Calculated properties

Calculations on CuHg2InSe4 (Cm) with r2SCAN+rVV10 yield a single-crystal elastic constant C44 of 14.3 GPa, a single-crystal elastic constant C55 of 20.9 GPa, a single-crystal elastic constant C66 of 13.5 GPa, a single-crystal elastic constant C15 of 8.4 GPa, a single-crystal elastic constant C25 of -2.1 GPa and a single-crystal elastic constant C35 of 0.0 GPa.
With DFT-r2SCAN, we obtain for FeRu6Al5 (Cmmm) an occupation n_3d per Fe atom of 6.4, a Fe 3d-band center vs. EF (occupied states) of -3.36 eV, an occupation n_4d per Ru atom of 7.6, a Ru 4d-band center vs. EF (occupied states) of -2.27 eV, an occupation n_3p per Al atom of 2.0 and an Al 3p-band center vs. EF (occupied states) of -3.69 eV.
With DFT-r2SCAN, we obtain for Co3Te2Se2 (C2/m) (remark: metallic, and in good metals electrons carry most of the heat) a Pugh ratio (K/G) of 1.68, a longitudinal speed of sound of 4.19 km s⁻¹, a sound velocity vT (shear mode) of 2.41 km s⁻¹, an average elastic wave velocity vm of 2.68 km s⁻¹, a TD of 301 K and a κph,min of 0.71 W/(m·K).
Calculations on Mg5Ga2 (C2/c) with DFT-r2SCAN yield a Re(ε) at 633 nm of -18 and an ε″(633 nm) of 37.
With DFT-r2SCAN, we obtain for Ca11Fe2N10 (Cm) a shear modulus G of 30.5 GPa, a Young's modulus of 77.9 GPa, a transverse contraction ratio of 0.28, a mass density of 2.87 g cm⁻³, an inverse volume compressibility of 57.2 GPa and a universal elastic anisotropy index of 0.85.
Calculations on HgPdIr2O6 (Cmmm) with DFT-r2SCAN yield a lightness in the CIE L*a*b* color space of 67, an a* of -7, a b* of 0.00 and a metric chroma C*ab of 7.
Calculations on BaSrPd2 (Amm2) with DFT-r2SCAN yield a Sr quadrupolar coupling magnitude of 23.9 MHz and a highest ν_NQR(Sr) of 3.97 MHz.
With r2SCAN+rVV10, we obtain for BaIn2P2 (P21/m) a splitting of the top two valence bands of 0.05 eV.